Within LDA, a neutral Mn-on-Pt antisite (Mn_Pt) (5-fold site) in Ba₂MnPt₃Sn₄ (space group No. 115) (30 atoms per supercell, pure elements as reference) (remark: doubtful: it includes the strain energy of another functional's geometry) is found to have a formation enthalpy of 2.39 eV.
Within LDA, a neutral vacant As site (Va_As) (4-fold site) in KMg₂Cd₂As₃ (space group No. 166) (32 atoms per supercell, pure elements as reference) is found to have a formation enthalpy of 2.07 eV.
Within mBEEF, a neutral native B interstitial (Bᵢ) in BaRh₂B₂ (space group No. 139) (25 atoms per supercell, pure elements as reference) (remark: doubtful: it includes the strain energy of another functional's geometry) is found to have a formation enthalpy of 1.04 eV.
A neutral vacant Zn site (Va_Zn) (site 1 of 5) in MgZn₅S₅Se (space group No. 8) (36 atoms per supercell, pure elements as reference) was studied in PET-OMat-S (machine-learned potential), where its formation enthalpy equals 3.61 eV.
Within PBEsol, a neutral Ag-on-Se antisite (3-fold site) in a sheet of AgBSe2 (32-atom cell, from the pure elements) is found to have a formation enthalpy of 2.61 eV.
Within SevenNet-l3i5 (machine-learned potential), a neutral vacant Si site (Va_Si) (site 6 of 8) in GeSi₄C₂ (space group No. 8) (42 atoms per supercell, pure elements as reference) (remark: doubtful: it relaxed to a cell whose proportions differ from the given one's by over 8%) is found to have a formation enthalpy of -0.64 eV.
Within AM05, a neutral vacant Al site (Va_Al) (site 2 of 2) in LiAgAl₂S₄ (space group No. 82) (32 atoms per supercell, pure elements as reference) (remark: doubtful: it includes the strain energy of another functional's geometry) is found to have a formation enthalpy of 6.15 eV.
A neutral O interstitial (Oᵢ) in In₆GaN₇ (space group No. 44) (28 atoms per supercell, pure elements as reference) was studied in r2SCAN+D3(BJ)-ATM, where its formation enthalpy equals 0.35 eV.
Within HSEsol, a neutral Al vacancy (site 3 of 4) in Al (space group P31m) (54-atom cell, from the pure elements) (remark: doubtful: it includes the strain energy of another functional's geometry) is found to have a formation enthalpy of 0.76 eV.
A neutral Zn-on-Ga antisite (Zn_Ga) in ZnGaNO (space group No. 26) (32 atoms per supercell, pure elements as reference) was studied in BEEF-vdW (remark: doubtful: it includes the strain energy of another functional's geometry), where its formation enthalpy equals 2.44 eV.
A neutral vacant O site (Va_O) in Sc₃GaO (space group No. 221) (40 atoms per supercell, pure elements as reference) was studied in r2SCAN, where its formation enthalpy equals 7.02 eV.
Within r2SCAN, a neutral Sb vacancy in In4As3Sb (space group P-4m2) (32-atom cell, from the pure elements) (remark: doubtful) is found to have a formation enthalpy of 2.43 eV.